With DFT-PBEsol, we obtain for CuV2O6 (space group P-1) a softest optical mode frequency at q = 0 (negative if unstable) of 99.49 cm⁻¹.